formula & system & theory & remark & result \\
\hline
thermal ALD of NiSi from sequential Ni(CH₂CHCH₂)₂ and then SiH₃N(CH₃)₂ pulses on mixed Ni/Si-terminated NiSi(010) (b < a < c axis setting) & doses: 10 Pa for 2 s then 100 Pa for 10 s, with 5 s purges & a mean-field microkinetic model on RPBE//rev-vdW-DF2 (worse than guessing on published processes) & this model missed its lab check; growth from the precursor alone may be false; the precursor already loosens a ligand as it lands; the model has no sink for the precursor's carbon, so any that stays limits growth; saturation is unsure, as dense layers rebuild the surface; self-limited growth, with solid SiC favoured & net Ni gain per ALD cycle at a substrate temperature of 100 °C 3.5 atoms/nm²; net Si gain per ALD cycle at a substrate temperature of 100 °C 3.5 atoms/nm² \\
thermal ALD of Ni on Ni(111) from Ni(iPr-dad)2, then O₂, then NH₃ & doses: 10 Pa for 2 s then 100 Pa for 10 s then 100 Pa for 10 s, with 5 s purges, iPr-dad: 1,4-diisopropyl-1,4-diazabutadiene & a mean-field microkinetic model on optB88-vdW//rev-vdW-DF2 (worse than guessing on published processes) & this model missed its lab check; the model has no sink for the precursor's carbon, so any that stays limits growth; saturation is unsure, as dense layers rebuild the surface; no growth of Ni, with solid NiO favoured; that may be false, as this functional puts deposition too far uphill & net Ni gain per ALD cycle at a substrate temperature of 100 °C 0.00 atoms/nm²; net Ni gain per ALD cycle at a substrate temperature of 200 °C 0.00 atoms/nm² \\
thermal ALD of NiSi2 on Si-terminated NiSi2(111) from Ni(EtCp)2, then SiH4, then H2 & doses: 10 Pa for 2 s then 100 Pa for 10 s then 100 Pa for 10 s, with 5 s purges & a mean-field microkinetic model on rev-vdW-DF2 (worse than guessing on published processes) & this model missed its lab check; growth from the precursor alone may be false; the model has no sink for the precursor's carbon, so any that stays limits growth; saturation is unsure, as dense layers rebuild the surface; unlimited, CVD-like growth from an endless supply of gas, off the film's composition, with solid C favoured & net Ni gain per ALD cycle at a substrate temperature of 300 °C 68 atoms/nm²; net Si gain per ALD cycle at a substrate temperature of 300 °C 1.8 atoms/nm² \\